{"compound": "K3In3RhO8", "space_group": "R-3m, rhombohedral", "method": "DFT-r2SCAN", "energy above hull [meV/atom]": 18, "cohesive energy [eV/atom]": 4.16, "density [g/cm³]": 5.14}
{"compound": "Nb3PdAg", "space_group": "I4mm, tetragonal", "method": "DFT-r2SCAN", "interband ε2 (3 eV)": 21, "interband ε2 (5 eV)": 11}
{"compound": "C4H20MnN4Te2", "space_group": "C2/c, monoclinic", "method": "r²SCAN+rVV10", "elastic constant (C11) [GPa]": 24.1, "elastic constant (C12) [GPa]": 5.2, "elastic constant (C13) [GPa]": 8.6, "elastic constant (C22) [GPa]": 26.2, "elastic constant (C23) [GPa]": 10.6, "elastic constant (C33) [GPa]": 24.8}
{"compound": "RbSbClF3", "space_group": "P-1, triclinic", "method": "DFT-r2SCAN", "distance to the next valence band [eV]": 0.16}
{"compound": "KLiPbSe2", "space_group": "C2/m, monoclinic", "method": "r²SCAN+rVV10", "electron mass (along b) [m_e]": 0.19, "electron mass (at 12° from c) [m_e]": 0.34, "electron mass (at 12° from the normal to the bc plane) [m_e]": 0.64}
{"compound": "Cu2SnSe2S", "space_group": "Cmc21, orthorhombic", "method": "DFT-HSE06", "calculated least direct gap [eV]": 0.44, "calculated band gap with spin-orbit coupling [eV]": 0.43, "calculated least direct gap with spin-orbit coupling [eV]": 0.43}
{"compound": "Sc4W2In3C3", "space_group": "C2/c, monoclinic", "method": "DFT-r2SCAN", "mean Bader charge (Sc) [e]": 1.58, "mean Bader charge (W) [e]": 0.81, "mean Bader charge (In) [e]": -0.73, "mean Bader charge (C) [e]": -1.92}
{"compound": "Ag2CuP2O7", "space_group": "C2/c, monoclinic", "method": "r²SCAN shifted to the HSE06 gap", "refractive index at long wavelengths": 1.78, "electronic permittivity": 3.18, "refractive index at 589 nm": 1.84, "birefringence at long wavelengths": 0.032, "birefringence at 589 nm": 0.040, "Abbe number": 16}
{"compound": "Na3FeO3", "space_group": "P21/c", "method": "r²SCAN+U", "distance to the next valence band of its spin [eV]": 0.00}
{"compound": "CaHg2TeO6", "space_group": "R-3, rhombohedral", "method": "DFT-r2SCAN", "hole mass (in the ab plane) [m_e]": 2.0, "hole mass (along c) [m_e]": 4.2}
{"compound": "WNi12Sn3", "space_group": "P4/mmm, tetragonal", "method": "DFT-r2SCAN", "plasma frequency [eV]": 2.15, "rms Fermi velocity [×10⁵ m/s]": 1.78, "resistivity times mean free path [×10⁻¹⁶ Ω m²]": 21.0, "lowest plasma frequency [eV]": 1.18, "highest plasma frequency [eV]": 2.50, "resistivity times mean free path along best axis [×10⁻¹⁶ Ω m²]": 15.6}
{"compound": "Y3Ni8Al", "space_group": "R3m", "method": "DFT-r2SCAN", "energy of formation [eV/atom]": -0.4}